Simulation summary

Compound	Space group	System	Method	Remark	Average electron effective mass [mₑ]	expt.
GeSi3O8	#71	(010) biaxial strain, ε = +3%	DFT (PBEsol)	-	0.37	-
cesium iodide	#225	(001) biaxial strain, ε = -1.5%	DFT (PBE)	-	0.34	unstrained CsI (CsCl type, Pm-3m): electron mass = 0.42 m_e (band mass, not polaron mass)
Ca3SbPO8	#160	at the lattice parameters of Ca3AsPO8	DFT (PBEsol)	-	0.46	-
NaLiNb2O6	#146	uniaxial strain ε = +3% along [0001]	DFT (LDA)	doubtful: the result may have an error that comes from the set-up or the analysis	1.55	-
strontium dicarbide-II	#15	-3% uniaxial deformation along [001], cell otherwise fixed	optB88-vdW	-	0.48	-
SnGe7Se8	Cm	+0.8% biaxial strain in the (001) plane	rVV10	doubtful	0.42	-
lithium indium oxide	#166	-	PBE+D3	-	0.32	-
Pb2InTaO6	Pmm2	-	r2SCAN+rVV10	-	0.39	-
InAlN2	#156	+3% uniaxial deformation along [0001], cell otherwise fixed	DFT (PBEsol)	-	0.11	-
MgGeO2	P4mm	-	vdW-DF-cx	-	0.82	-
TaNbO5	#8	(001) in-plane biaxial strain of -2.25%, no out-of-plane cell relaxation	DFT (r2SCAN)	-	0.84	-
Li2TaNbO6	#148	-	DFT (PBE)	-	0.63	-
Y2InGaO6	#187	+2% uniaxial deformation along [1-100], cell otherwise fixed	WC	-	0.36	-
Hf3S5Se	P3m1	-	DFT (LDA)	-	0.51	-
Pb2TiSnO6	Pmm2	-0.5% uniaxial strain along [100]	DFT (PBE)	-	0.63	-
NaCl-type strontium selenide	-	-	DFT (PBEsol)	-	0.37	-